Simulation summary

| Compound | Symmetry | Case | Functional | Remark | Result |
|---|---|---|---|---|---|
| W3NbMo2Ru3Ni3 | P-1 | - | r²SCAN | - | density 13.02 g/cc; avg. NN distance r_NN 2.670 Å; cell parameter a 5.401 Å; b lattice parameter 5.405 Å; lattice parameter c 6.626 Å; mean Mo–neighbor distance (12 nearest neighbors) 2.696 Å |
| VMo2N3 | R32 | - | PET-MAD-S 1.6 (machine-learned potential) | - | average volume per atom 9.6 Å3/atom |
| CsNa2SbSeS3 | Cm | - | DD-PBE0 | - | calculated E_gap 4.11 eV |
| AgInSn | P6_3mc | - | AM05 | - | N(E) within ~0.2 eV of E_F 0.442 states/eV per atom |
| niobium digermanide | I4/mmm | - | HISS | - | lowest Γ-point phonon frequency excluding acoustic modes (imaginary reported as negative) 162.9 cm^-1 |
| MnGa2S4 | I-4 | - | DD-r2SCANH | - | max. atomic spin moment m_s 4.494 μB |
| Sc5GaN6 | Cm | - | TM | doubtful | conduction-band effective mass 0.90 m0 |
| KZn4P2As | P4/mmm | - | r²SCAN | - | directional harmonic mean hole mass ⟨1/m_h*⟩⁻¹ 0.566 m0 |
| HfSnS4 | I-4 | - | PET-MAD-S 1.6+D3(BJ) (machine-learned potential) | - | G_VRH 8.58 GPa; polycrystalline Young's modulus (Hill) 21.82 GPa; stiffness matrix element C11 23.20 GPa; stiffness matrix element C12 6.11 GPa; stiffness matrix element C13 18.56 GPa; stiffness matrix element C33 33.30 GPa |
| Se2Te | C2 | - | RPA@r2SCAN | - | heat of formation -0.01 eV per atom |
| chalcopyrite magnesium germanium arsenide | - | at 1.5 GPa | HSE06 | - | calculated E_gap 1.65 eV |
| Hf2CuGa | Fm-3m | - | r²SCAN | - | heat of formation -0.30 eV per atom |
| TiZrC | R-3m | - | SevenNet-0 (machine-learned potential) | - | average volume per atom 15.5 Å3/atom |
| Ag4SrPbO4 | C2 | - | PBEsol | - | isotropic aggregate V_S 1.242 km/s; Θ_D (elastic) 161.1 K |
| V2CP2 | C2/m | - | PBEsol+DMFT | - | maximum dynamically screened moment of a d shell in the paramagnetic state 0.066 μB; maximum short-time (τ = 0) d-shell moment 1.768 μB; mass enhancement m*/m 1.147 |
| ScSbSe | P4/nmm | - | r²SCAN | - | heat of formation -1.25 eV per atom |